Calculated properties

| crystal | space group | system | method | remark | result | experiment |
|---|---|---|---|---|---|---|
| TaGe | Fm-3m | on the lattice of HfGe | optB86b-vdW | - | DOS near EF (about ±0.2 eV) 0.704 states/eV per atom; G_Hill 48.93 GPa; E_Hill 126.4 GPa; C11 245.6 GPa; C12 28.48 GPa; C44 26.80 GPa | - |
| Zr3Ag3Sn2 | P4mm, No. 99 | - | DFT-LDA | - | DOS near EF (about ±0.2 eV) 0.421 states/eV per atom | - |
| EuZnAlP2 | P2_1/m, No. 11 | +0.75% [010] uniaxial strain | DFT (PBE) | - | lattice constant a 6.581 Å; lattice constant b 4.211 Å; c-axis length 7.184 Å; calculated density 5.109 g/cm3; mean nearest-neighbour (NN) spacing 2.528 Å; shortest Zn nearest-neighbour distance 2.471 Å | - |
| BiSb3S2Te4 | Cm, No. 8 | - | PET-MAD-S 1.6+D3(BJ) (machine-learned potential) | - | lowest ω_opt(Γ) (< 0 if imaginary) 24.66 cm⁻¹ | - |
| KTiOSe | Pmm2, No. 25 | - | vdW-DF2 | - | net magnetic moment μ 0.2 μB per atom | - |
| Bi-IV | - | - | r2SCAN meta-GGA | doubtful: it includes the strain energy of another functional's geometry | relative energy E_rel (reference: C2/m structure) 64.97 meV atom⁻¹ | - |
| ordered Sn0.75Ge0.25 | P3m1, No. 156 | - | RPBE | - | E_form 0.1 eV atom⁻¹ | - |
| chlorargyrite (AgCl) | - | - | GW (G₀W₀@PBE) | - | calculated band-gap energy 2.2 eV | band gap 3.25 eV (0 K, indirect) |
| NbW2CN2 | P-6m2 | - | DFT (PBEsol) | - | DOS near EF (about ±0.2 eV) 0.295 states/eV per atom; G_Hill 251.7 GPa; E_Hill 620.6 GPa; C11 707.3 GPa; C12 204.3 GPa; C13 202.9 GPa | - |
| V2SbTe2 | P6_3/mmc, No. 194 | - | rev-vdW-DF2 | - | calculated density 6.823 g/cm3; mean nearest-neighbour (NN) spacing 2.701 Å; lattice constant a 3.741 Å; c-axis length 19.23 Å; average nearest-neighbor distance at the 7-coordinate V site 2.802 Å | - |
| zinc-blende GaP | F-43m | - | GW (G₀W₀@LDA) | - | calculated band-gap energy 2.3 eV | band gap 2.26 eV (approximate) |
| Sr2ZnTeO6 | C2/m | +0.75% biaxial strain in the (001) plane | DFT (PBEsol) | - | me* 0.38 m_0 | - |